CuZnCr4Se8 (F-43m, No. 216) by r²SCAN => energy of formation -0.8 eV per atom
LaCrTeO6 (P-31c, No. 163) by HSE => energy of formation -2.2 eV per atom
Ti10Ga3Sb3 (Fmm2, No. 42) by r²SCAN => energy of formation -0.6 eV per atom
W2Si (Fddd, No. 70) by r²SCAN => energy of formation -0.2 eV per atom
ordered AgInTe1.5S0.5 (C2, No. 5) by r²SCAN => energy of formation -0.4 eV per atom
Gd2Ge2O7 (P1, No. 1) by r²SCAN => energy of formation -2.8 eV per atom
ThP (Fm-3m) by GGA-PBEsol => energy of formation -1.6 eV per atom [expt.: formation enthalpy -83.2 kcal/mol, or -1.8 eV/atom (single crystal, 298 K)]
double perovskite Sr2ScTaO6 (P21/c, No. 14) by r²SCAN => energy of formation -3.5 eV per atom
AgIn2AsSe2 (I-4m2) by r2SCAN+rVV10 => energy of formation -0.4 eV per atom
SF6 (C2/m, No. 12) by r2SCAN+rVV10 => energy of formation -2.0 eV per atom
Cu2MgSiSeS3 (Cm) by r2SCAN+rVV10 => energy of formation -0.8 eV per atom
ZrNbSe4 (P2/m, No. 10) by r2SCAN+rVV10 => energy of formation -1.2 eV per atom